Simulation summary

crystal; space group; system; theory; remark; result
pristine rhodium (111) substrate; -; "Si atom (in BrSi; bonded to Br, and to 3 Rh of the surface) of reacted SiBr4 (split into BrSi (on Rh) and 3 × Br (on Rh)), surface coverage 1.01 nm⁻²"; PBEsol ΔSCF on r2SCAN+rVV10 geometries; "its lab check passed, but had no case like this; other products may be lower"; Si 2p3/2 XPS peak position on a Fermi-referenced binding-energy scale calibrated with one measured line 99.82 eV
In-doped wurtzite Al0.67Sc0.33N with In on 8.33% of cation sites; -; stress-free, Al28Sc16In4N48 SQS supercell, one configuration; r2SCAN+rVV10; -; c-axis longitudinal acoustic velocity with piezoelectric stiffening 8.27 km/s
(101) surface of α-cristobalite SiO2 with 4.9 Q³ silanols/nm²; -; "band of the symmetric Si-Cl stretch of Cl bonded to Si (mixed with the skeletal bend at Si bonded to C, two Cl and O; one mode per cell) at the reacting site after the step O-H* + Si(nPr)Cl3 → O-Si(nPr)Cl2* + HCl, simulation cell of 1.6 nm²"; r2SCAN+rVV10; "such values missed their lab check in r2SCAN+rVV10; the product may have lower forms"; "wave number (harmonic) 503 cm⁻¹; harmonic frequency with H replaced by D 480 cm⁻¹"
F dopant at the O site of amorphous Ga-Zn-O with cation ratio Ga:Zn = 1:1; -; O position with first-shell Ga at 1.92, 1.96 Å and Zn at 2.00, 2.21 Å in the undefected host, E_F at the CB minimum, (1/2)F2 and (1/2)O2 as energy references; HSE06 hybrid DFT; "a learned potential made the glass; not checked against measurements; one site in one model; the ion has left its site, so it's more like an interstitial near a neutral vacancy"; formation energy of the defect in the -1 charge state 0.70 eV
bare Cu(111) versus methylated amorphous SiO2 (a model of SiOCH), with 2.8 Si-CH3 and 1.4 OH per nm²; -; "initial uptake of bis(cyclopentadienyl)ruthenium after the inhibitor acetic acid (100 Pa; a layer with a one-molecule gap in each cell wherever it stays, which leaves SiOCH with none), precursor gas at 10 Pa"; transition-state theory on optB88-vdW//r2SCAN+rVV10 (no better than guessing on published processes); "r2SCAN+rVV10 missed its lab check on sticking probabilities; first steps on ideal surfaces, not a film's selectivity; one patch of a glass that a learned potential made; the slab may have a lower form; this approach missed its lab check on selectivity; uptake on Cu(111) is rough; uptake on SiOCH may be too low"; "log10(R_Cu(111)/R_SiOCH) for uptake at 150 °C -8.1; log10(R_Cu(111)/R_SiOCH) for uptake at 250 °C -7.4; log10(R_Cu(111)/R_SiOCH) for uptake at 350 °C -6.6"
N substituting for one Ti atom 1.0 Å beneath the Si-terminated (021) surface of C49-TiSi2; -; axes a < c < b, N relaxes off the site; RPBE on rescaled rev-vdW-DF2 geometries; "the same calculation in rev-vdW-DF2 missed its lab check on pure metals; the real surface would probably be partly covered by its own adatoms; metastable, as a structure with a displaced host atom lies lower"; "formation energy of substitutional N at the Ti site relative to NH3(g) − 3/2 H2(g) and Ti(s) 2.73 eV; E_seg (vs. equivalent site 4.5 Å deep, negative when this site is preferred) -1.35 eV"
aqueous-phase attack of the HF2⁻ ion that cleaves the Si–N bond of Si(OH)3-N(SiH3)2 (a cluster representing silicon nitride); -; plus 3 explicit H2O, etchant conc. 1 M, proceeding associatively; B3LYP-D4/C-PCM; "this method missed its lab check; ωB97M-V's Si-N barriers are far below those from measured etch rates"; ΔG(lower → upper point) at T = 25 °C using the barrier-determining pair from ωB97M-V 77.5 kJ mol⁻¹
zero-bias junction of w-GaN(0001) with Hf-terminated HfN(111) on both sides; -; 8 cation planes across the film, misfit taken up by straining the rock-salt HfN, single-domain configuration; r2SCAN+rVV10; "this method missed its lab check; an interface reacted; a band edge is near the Fermi level in r2SCAN+rVV10, so carriers may spill into the film; includes any change in the interface's bonding"; "Φ_n(P away from electrode) − Φ_n(P toward electrode) 1.25 eV; change in electron barrier height on polarisation reversal (away from the electrode minus towards it, rescaled to a thick film) 1.32 eV; effective charge-screening length l_eff 0.043 Å"
AlN(10-10), with one NH2 on each top Al and one H on each top N; -; "reaction N-AlMe2* + N → N-AlMe(CH2)* + NH (hydrogen abstraction by a radical; following N-H* + AlMe3 → N-AlMe2* + CH4; the grafted Al is bonded to one N and one NH2 of the surface), 0.93 nm² cell"; HSE06-D3(BJ)//r2SCAN+rVV10; "not checked against measurements; no other adsorption site was searched"; energy of adsorption of the unreacted species (exothermic taken as negative) -0.08 eV
gaseous butylphosphonic acid (BuPO3H2); -; O atom (bonded to P), isolated gas-phase molecule; r2SCAN on r2SCAN+rVV10 geometries; -; "ground-state Bader charge of O -1.48 e; atoms-in-molecules (AIM) charge on O with the core vacancy present and its charge counted -0.80 e"
F dopant at the O site of amorphous In-Ga-O with cation ratio In:Ga = 1:2; -; charge -1, as a fluoride ion, with two electrons trapped near it, with F bonded to Ga at 1.99 Å, Ga at 2.19 Å, Ga at 2.20 Å, Ga at 2.26 Å; r2SCAN meta-GGA; a learned potential made the glass; "wavenumber of the highest harmonic normal mode of the defect in a frozen host 406 cm⁻¹; QTAIM charge of that F atom -0.82 e"
adsorbate-free CoSi2(111) cut to expose an intact Si-Co-Si sandwich layer; -; "surface Si atom (bonded to 3 Co and 3 Si, and to C of the adsorbate; 0.1 Å below the adsorbate-free surface's top heavy atom) beside intact adsorbed pyrrole, surface coverage 0.91 nm⁻²"; r2SCAN on r2SCAN+rVV10 geometries; -; "ground-state Bader charge of Si 0.75 e; atoms-in-molecules (AIM) charge on Si with the core vacancy present and its charge counted -0.19 e"
cation-deficient wurtzite Al0.75Sc0.25N with 4.17% of cation sites vacant to compensate Hf on 12.5% of cation sites; -; zero stress, one Al28Sc12Hf6N48 SQS supercell, coherent switching path through the planar layered-hexagonal structure; DFT (PBEsol); "the same calculation in r2SCAN+rVV10 missed its lab check; real films switch at far lower fields"; "intrinsic switching field from the maximum slope of the energy path, forward 5.6 MV/cm; ideal coercive field from the steepest point of the switching energy profile, backward 4.4 MV/cm"
gaseous HO2; -; name: hydroperoxyl radical; CCSD(T)//ωB97X-D3(BJ); not checked against measurements; "ionization energy without geometry relaxation 11.50 eV; electron affinity (vertical) 0.45 eV; vertical electron detachment energy of the anion 1.33 eV"
adsorbed AlBr3 on Al-terminated Al3Ta(110); -; -; detailed balance with unit sticking on optB88-vdW//rev-vdW-DF2; the same calculation in rev-vdW-DF2 missed its lab check on binding energies; "desorption rate constant at 200 °C, log10(k/s⁻¹) -7.9; desorption rate constant at 300 °C, log10(k/s⁻¹) -3.6; desorption rate constant at 400 °C, log10(k/s⁻¹) -0.7"
interstitial H near the a-SiO2/a-InGaZnO4 interface; -; within amorphous InGaZnO4, 1.9 Å off interface 2, attached to 1 O in charge state q = +1, to 1 Zn in charge state q = -1; HSE06 hybrid DFT; "one site in one model; one charge is only metastable; the glass itself may hold the carrier; this method missed its lab check"; "(+1/-1) charge transition level above the a-InGaZnO4 VBM 3.36 eV; E_C − E_t (+1/-1, a-InGaZnO4) -0.74 eV; (+1/-1) charge transition level above the a-SiO2 VBM 4.53 eV; E_C − E_t (+1/-1, a-SiO2) 2.95 eV"
gas-phase reaction PEt3 → PHEt2 + C2H4; -; -; transition-state theory on PBE0-D3(BJ); not checked against measurements; "log10(k∞/s⁻¹) at 200 °C -18.6; log10(k∞/s⁻¹) at 300 °C -12.9; log10(k∞/s⁻¹) at 400 °C -8.9"
thermal-mode ALD Ru on Ru(0001) (precursor: RuCl4, co-reactant: SiH4); -; doses: 10 Pa for 2 s then 100 Pa for 10 s, with 5 s purges; a mean-field microkinetic model on rev-vdW-DF2 (worse than guessing on published processes); "this model missed its lab check; some by-products' volatility is assumed; by-products leave only because the model's crowding weakens their binding; self-limited growth, with solid RuSi favoured"; net Ru growth per cycle at 200 °C 7.7 atoms/nm²
Gd-doped wurtzite GaN with Gd on 8.33% of cation sites; -; (0001) monodomain film, in-plane biaxial strain -1%, a single quasi-random Ga44Gd4N48 configuration; r2SCAN+rVV10; not checked against measurements; "e33 0.88 C/m2; e31 -0.57 C/m2; e15 -0.38 C/m2; effective piezoelectric stress coefficient e31,f of a clamped film -0.86 C/m2"
reaction Ni(Me-amd)* → Ni* + Me-amd* on Ni-terminated δ-Ni2Si(100) (axes b < a < c); -; Me-amd: N,N'-dimethylacetamidinate; optB88-vdW//rev-vdW-DF2; the same calculation in rev-vdW-DF2 missed its lab check; activation energy (E_a) relative to the adsorbed reactant state 0.36 eV
amorphous TiO2 with 4.1 OH/nm²; -; "reaction [C5H7O2]* + HfCl4 → Cl* + [C5H7O2]HfCl3* at a full inhibitor layer of acetylacetone (enol) (bound by Hacac + OH* → C5H7O2* + H2O; 2.0 per nm²), less one molecule per cell,, supercell area of 1.46 nm²"; rev-vdW-DF2//r2SCAN+rVV10; "not checked against measurements; one patch of a glass that a learned potential made"; ΔE_r for forming the adsorbed products from the non-interacting reactants -0.91 eV
the gas-phase reaction SiH2(PMe3) → SiH2 + PMe3; -; -; a collision-limit estimate on ωB97M-V//PBE0-D3(BJ); not checked against measurements; "log10 of the upper limit to the high-pressure-limit rate constant (s⁻¹) at 200 °C -0.1; log10 of the upper limit to the high-pressure-limit rate constant (s⁻¹) at 300 °C 2.9; log10 of the upper limit to the high-pressure-limit rate constant (s⁻¹) at 400 °C 5.0"
4H-silicon carbide; -; H_i-P_Si complex, at a hexagonal (h) Si lattice site, total spin moment 1 μB in the +1 charge state and 0 μB in the 0 charge state, a metastable rather than ground state in the 0 charge state; r2SCAN + one-dimensional multiphonon theory with HSE06 coupling; "one charge is never the lowest (negative U); other routes probably dominate; such values missed their lab check badly, and real capture can be far faster"; "σ_n (direct multiphonon, 300 K, q = +1) 7.7e-19 cm²; σ_p(T = 300 K) for direct multiphonon capture of a hole at a defect of charge 0 2.4e-19 cm²"
tungstenite (tungsten disulphide); P63/mmc, No. 194; H_i defect, 2H polytype, at the measured lattice, charge 0, Cs symmetry, local vibrational mode: the highest of 4, mainly a stretch of S-H; RPBE; rough, as the stretch pulls hard on its neighbours; wave number within the harmonic approximation 1726 cm⁻¹